Calculated properties

HSE06 on r2SCAN geometries run on amorphous InGaZnO4 with a low mass density of 4.75 g cm⁻³, In atom (bonded to 6 O; 3.72 Å from the defect) at interstitial H (charge -1; as a hydroxyl; nearest metals Zn at 2.4 Å, Zn at 2.4 Å, Zn at 2.5 Å, Zn at 2.5 Å and Ga at 2.6 Å) (remark: such values missed their lab check, which had only other elements; a learned potential made the glass; it may ionize in a larger cell; metals trap two of the electrons, and in HSE06 such forms are almost never as stable as charge +1) finished: indium-115 quadrupolar coupling C_Q = 243 MHz